Simulation summary

Within r2SCAN+U, O8Si2V3 (space group C2) is found to have a V/N of 10 Å3/atom.
The (12-1) surface of CdSnSb2 (space group P21/c) was studied in r2SCAN+rVV10, where its work function Φ equals 4.5 eV.
Within r2SCAN+rVV10, CuPt4Sb3 (space group P63/mmc) is found to have a ΔHf of -0.3 eV atom⁻¹.
Within r2SCAN, CoMnNaRbSe3 (space group P-1) is found to have a ΔHf of -1.0 eV atom⁻¹.
Within r2SCAN+rVV10, CrGeI4 (space group P2/m) is found to have a volumetric mass density of 5.13 g/cm^3, an E_compound − E_competing phases of 79 meV atom⁻¹ and a cohesive energy of 2.70 eV atom⁻¹.
CsFeSe2 (space group C2/c) was studied in r2SCAN, where its V/N equals 33 Å3/atom.
O6V5 (space group Fddd) was studied in r2SCAN, where its ΔHf equals -2.4 eV atom⁻¹.
Within r2SCAN+rVV10, CO2Zr2 (space group C2/m) is found to have a calculated band gap Eg of 0.8 eV.
C9Sc2Ta7Zr2 (space group P-1) was studied in r2SCAN, where its ΔHf equals -0.8 eV atom⁻¹.
CsNaPdTe2 (space group Cmc21) was studied in r2SCAN+rVV10, where its shear modulus equals 7 GPa and its Young's modulus (Y) equals 20 GPa.
MgTe4Tl2 (space group R-3m) was studied in optB86b-vdW, where its volumetric mass density equals 6.32 g/cm^3, its E_compound − E_competing phases equals 152 meV atom⁻¹ and its Fermi-level density of states equals 0.05 per eV per atom.
Within r2SCAN+U, Li2CuO2 (lithium cuprate) (space group Immm) is found to have a K0 of 100 GPa.
CuFe5N4 (space group P1) was studied in r2SCAN, where its maximum local moment m_max equals 3.03 μB, its saturation magnetization equals 0.27 T, its absolute spin polarisation at the Fermi level equals 27 % and its energy gain of the FM state over the most stable alternative spin configuration equals -217 meV per magnetic atom.
CuGa3O5 (space group P4/nmm) was studied in r2SCAN, where its calculated band gap Eg equals 0.0 eV.
Within r2SCAN, Ba2CoN2Ni (space group C2/m) is found to have a shear modulus of 22 GPa and a Young's modulus (Y) of 58 GPa.
Within r2SCAN, Be13C5N2 (space group I-4m2) is found to have a net spin moment of 0.0 μB/atom.